At the r2SCAN+rVV10 level, P6_3/mmc V2GaC(0001) on top of P4_2/nmc ZrO2(001) (remark: this method failed a lab check: work of separation) shows a work of separation of 2.58 J/m². At the r2SCAN+rVV10 level, Pm-3m LiTl(110) on top of I4/mmm ZrH2(101) shows a work of separation of 1.31 J/m², a shortest distance across of 1.94 Å and a contact potential of -0.26 eV. At the r2SCAN+rVV10 level, Pm-3m MgPd(110) on top of Ia-3 Mg3P2(110) (remark: this method failed a lab check: work of separation) shows a work of separation of 1.58 J/m². At the r2SCAN+rVV10 level, Pm-3m NdHg(100) on I-42d CdSiAs2(101) (remark: this method failed a lab check: work of separation) shows a work of separation of 2.30 J/m².